Computed values

According to TASK, vacant O site near the junction of SiO2 with the (001) surface of Si (z = 3.9 Å into a-SiO2 (z = 0 at interface 2), bonding neighbors: 2 Si) (remark: one site in one model; shallow levels aren't counted) has a stable charge state throughout the Si band gap of 0.00 e.
At the DFT-r2SCAN level, a nearest-neighbor C(N)–B(Al) pair in aluminum nitride (ground-state structure at each charge state q) (remark: not checked against measurements) shows a relaxation volume for q = -1, E_F at the VBM of -5.7 Å^3, a trace of the relaxation volume tensor for q = -1, E_F at the CBM of -12.4 Å^3, a slope of defect formation energy vs. (001) biaxial tensile strain, charge state -1, Fermi level at VBM of -1 meV/%, a strain sensitivity of the defect formation energy under [100] uniaxial tensile stress, signed minimum over orientations (q = -1, Fermi level at VBM) of -3 meV/% and a formation energy change per unit tensile strain under [100] uniaxial stress, highest value over orientations, q = -1, E_F at the valence band maximum of 6 meV/%.
According to DFT-r2SCAN, an O atom (bonded to 2 In and 1 Ga; 1.99 Å from the defect) at an O vacancy (charge +2; the missing O was bonded to 4 In; nearest metals In at 2.0 Å, In at 2.2 Å, In at 2.5 Å, Ga at 3.2 Å and In at 3.5 Å) in amorphous In-Ga oxide (In:Ga = 1:2) (remark: such values missed their lab check; a learned potential made the glass; includes a lasting rearrangement of the glass) has a ¹⁷O quadrupolar coupling constant C_Q of 4.76 MHz and a quadrupole asymmetry parameter η of 0.24.
At the B2GP-PLYP-D3(BJ)//ωB97X-D3(BJ) level, the gas-phase ion-pair formation e⁻ + VO(OMe)3 → VO(OMe)2⁻ + OCH3⁺ (rearranged) + e⁻ (remark: not checked against measurements) shows a thermochemical threshold E_th(0 K) of 10.42 eV.
According to optB88-vdW//r²SCAN+rVV10, the reaction O-H* + MoCl5 → O-MoCl4* + HCl at a full inhibitor layer of bis(dimethylamino)dimethylsilane (bound by SiMe2(NMe2)2 + H* → SiC4H12N* + C2H7N; 2.3 per nm²) on hydroxylated m-ZrO2(-111) slab carrying 4.5 bridging OH per nm² (supercell area of 1.33 nm²) (remark: not checked against measurements; a structure isn't fully relaxed; from a constrained structure, not a true saddle; the reference layer relaxed to a lower form) has a transition-state energy referenced to the reactants at infinite separation of 2.82 eV, a surface reaction barrier starting from the adsorbed state of 3.39 eV and a ΔE‡ shift of the TS level by the inhibitor (inhibited − uninhibited, best site on each) of 4.70 eV.
At the a collision-limit estimate on CCSD(T)//PBE0-D3(BJ) level, the gas-phase reaction SnH3(NHtBu) → SnH3 + NHtBu (remark: not checked against measurements) shows a common logarithm of an upper bound on the high-pressure-limit rate constant in s⁻¹ at 200 °C of -13.0, a common logarithm of an upper bound on the high-pressure-limit rate constant in s⁻¹ at 300 °C of -7.5 and a common logarithm of an upper bound on the high-pressure-limit rate constant in s⁻¹ at 400 °C of -3.6.
According to HISS, V_O in a-In-Ga-O (In:Ga = 1:5) (Δμ = 0 relative to ½O2, E_F = CBM, sample 1 with 180 atoms) (remark: a learned potential made the glass; not checked against measurements) has a formation energy at the most stable site in charge state +2 of 3.92 eV and a formation energy at the most stable site in charge state 0 of 3.42 eV.
According to transition-state theory on r²SCAN+rVV10, one HF molecule in organosilicate glass (SiCOH) with CH2 as a quarter of its bridges (modelled as Si32C16O48H32) (at one cell's bottleneck, in a ring of 7 Si, 1 C and 6 O atoms, centred 2 Å from the nearest atom of the undisturbed glass, closest contact H to O 1.45 Å) (remark: not checked against measurements; the glass is a bond-switching model; uncertain by an order of magnitude or more; a real film may be far more permeable) has a log₁₀[P/(mol m⁻¹ s⁻¹ Pa⁻¹)] (that cell, dilute gas, 200 °C) of -18.0 and a log₁₀[P/(mol m⁻¹ s⁻¹ Pa⁻¹)] (that cell, dilute gas, 400 °C) of -17.2.
At the PBEsol on r²SCAN geometries level, an interstitial Mg atom in a-SiO2 with an OH:Si ratio of 1:6 (in charge state +1, E_F = (E_VBM + E_CBM)/2, averaged over the most favourable site per cell) (remark: not checked against measurements; the glass is a bond-switching model) shows an E_sol (ref. bulk Mg) of 0.22 eV and a dissolution energy with respect to a free Mg atom of -1.50 eV.
According to HSE06-D3(BJ)//r²SCAN+rVV10, the reaction O-H* + Hf(NMe2)4 → O-Hf(NMe2)3* + HNMe2 (Hf(NMe2)4 = tetrakis(dimethylamido)hafnium) at a full inhibitor layer of butylphosphonic acid (bound by BuPO3H2 + OH* → PC4H10O3* + H2O; 3.4 per nm²) on amorphous TiO2 with 4.1 OH/nm² (supercell area of 1.46 nm²) (remark: not checked against measurements; from a constrained structure, not a true saddle; one patch of a glass that a learned potential made) has a transition-state energy referenced to the reactants at infinite separation of 5.46 eV, a surface reaction barrier starting from the adsorbed state of 6.52 eV and a ΔE‡ shift of the TS level by the inhibitor (inhibited − uninhibited, best site on each) of 7.79 eV.
At the r²SCAN-D4//ωB97X-D3(BJ) level, the gas-phase dissociative ionization e⁻ + SiF3(NHtBu) → SiF2(NHtBu)⁺ + F + 2 e⁻ (remark: not checked against measurements) shows a thermochemical threshold E_th(0 K) of 13.97 eV.
At the B2GP-PLYP-D3(BJ)//ωB97X-D3(BJ) level, the gas-phase DEA channel SnH(SiH3) + e⁻ → SnH + SiH3⁻ (remark: not checked against measurements) shows a thermochemical threshold E_th(0 K) of 0.95 eV.
According to r²SCAN+rVV10, a C atom (in C5H5; bonded to H and 2 C, and to Ru of the surface; C-C 1.43 to 1.47 Å, C-surface Ru 2.24 Å; one of 3 alike) of the adsorbed product of the step RuCp2 → Ru(C5H5)* + C5H5* on Ru(0001)-(2×2) with 0.25 ML of O in hcp sites (areal coverage of 0.99 per square nanometer) (remark: the product may have lower forms) has a C–H bond length of 1.08 angstrom and a height along the surface normal, measured from the adsorbate-free slab's topmost heavy atom of 1.0 angstrom.
According to PBE0-D3(BJ), the gas-phase reaction CF3I → CF3 + I has a length of the C-I bond to the dissociating ligand before dissociation of 2.147 angstrom, a sum of Wiberg-Mayer bond orders to the leaving ligand of 0.94, a relaxed force constant of the bond that breaks of 211 N/m, a total Bader charge of the departing ligand in the reactant complex of 0.14 e and a bond snapping energy (electronic, unrelaxed fragments) of 251 kJ mol⁻¹.
At the r²SCAN ΔSCF level, a nearest-neighbor N(i)–Sn(Si) pair in silicon (charge +1, atom: N with 3 Si at 1.71 to 1.76 Å, part of the defect) (remark: such values missed their lab check; one k-point can split like atoms by about 0.3 eV) shows a N 1s BE shift referenced to the nitrogen-on-silicon defect with charge -1 of 0.56 eV, a N 1s initial-state CLS vs. N_Si (q = -1) of 0.19 eV and a final-state contribution to the N 1s core-level shift relative to N on the Si site in charge state -1 of 0.37 eV.
At the r²SCAN with spin–orbit coupling level, As2Zr3 (space group Pnma, No. 62) (relaxed using the r2SCAN functional, b the shortest axis and a the longest) shows a G/A (ballistic) across (001) of 0.248 ×10¹⁵ S/m², a G/A (ballistic) across (100) of 0.220 ×10¹⁵ S/m², a G/A (ballistic) across (010) of 0.198 ×10¹⁵ S/m², a G/A (ballistic) across (110) of 0.201 ×10¹⁵ S/m², a G/A (ballistic) across (101) of 0.246 ×10¹⁵ S/m² and a G/A (ballistic) across (011) of 0.209 ×10¹⁵ S/m².
According to PBE0-D3(BJ)//ωB97X-D3(BJ), the gas-phase DEA channel RuF2(OH) + e⁻ → RuF2 + OH⁻ (remark: not checked against measurements) has a thermochemical threshold E_th(0 K) of 0.85 eV.
According to DFT-r2SCAN, interstitial oxygen in low-density amorphous InGaZnO4 (5.24 g/cm³) (at a site where it rests at charge 0 as a peroxide ion, with O bonded to Ga at 1.93 Å, Zn at 2.25 Å, In at 2.48 Å, and O bonded to Zn at 2.11 Å, In at 2.15 Å, Zn at 2.38 Å) (remark: a learned potential made the glass; not checked against measurements, and a related check on crystals missed; a single hole may be bound too weakly; one site in one model; a lower form of another sort isn't counted) has an effective U of the defect of -0.11 eV.
At the PBE0-D3(BJ) level, the gas-phase reaction Zn(C2H5)(acac) → Zn(C2H5)(CH3) + CH3C(O)CHCO (acac: acetylacetonate) (remark: the same calculation in ωB97M-V missed its lab check on main-group barriers; a bond opens before this saddle, over an unknown barrier) shows an activation enthalpy of an individual reaction step at 298 K of 242.5 kJ mol⁻¹ and a transition-state entropy relative to reactants at 298 K and 1 bar, one step of 9 J/(mol K).
According to r²SCAN+rVV10, the band of the rock of CH3 bonded to Si (mixed with the antisymmetric Si-C stretch of CH3 bonded to Si; the 3rd highest in wavenumber of 3 such; 3 modes per cell) at the reacting site after the step Ge-H* + SiMe3(NMe2) → Ge-SiMe3* + HNMe2 on H-terminated Ge(100)-(2×1) (one H per dimer atom) (simulation cell of 1.3 nm²) (remark: the product may have lower forms) has a lower end of the band's harmonic frequency range of 676 cm^-1 and a max. harmonic freq. in the band of 697 cm^-1.
At the optB88-vdW//rev-vdW-DF2 level, the reaction cyclo[C(CHC)CHCHCHCH]* → CHCHCHC(CH)CHC* on Rh(111) precovered with 3.0 I per nm² (A = 1.01 nm²) (remark: the same calculation in rev-vdW-DF2 missed its lab check on clean surfaces' barriers) shows an activation barrier relative to the adsorbed reactant of 1.39 eV, a reverse activation barrier from the adsorbed product of 0.44 eV and an E_TS(covered) − E_TS(clean), both relative to the gas phase of 0.55 eV.
According to optB88-vdW//rev-vdW-DF2, decomposition of adsorbed Mo(CH2CHCH2)(CO) to adsorbed Mo(CH2CHCH2) and adsorbed CO on the Mo(111) surface (remark: the same calculation in rev-vdW-DF2 missed its lab check; the saddle has no imaginary mode on a rigid slab) has an activation barrier relative to the adsorbed reactant of 0.05 eV.
According to PBE0-D3(BJ) on r²SCAN+rVV10 geometries, one HCl molecule in low-k organosilicate glass (SiCOH) with a 1:3 CH3:Si ratio (Si30C10O55H30 supercell) (remark: not checked against measurements; the glass is a bond-switching model; in some cells one of the path's saddles is unconfirmed, so the barrier may be too low, or the top is approximate, as no saddle converged, or what the saddle joins is unconfirmed, or a lower path may be missing) has a median of E_TS − E_gas for permeation over 5 cells (TS: highest point of the easiest path through the glass, gas: free-gas reference state) of 0.44 eV and a diffusion energy barrier ΔE_diff (top of the easiest pathway through the glass, with the lowest-energy site as zero), median value for 5 cells of 0.88 eV.
At the r²SCAN+rVV10 level, SiMe3(OH) adsorbed on hydroxylated monoclinic HfO2(-111), with 2.3 terminal OH and 2.3 bridging OH per nm² (coverage 0.76 per nm², intact) (remark: not checked against measurements) shows an adsorption energy, defined as E(adsorbate/surface) − E(surface) − E(free adsorbate) of -1.58 eV.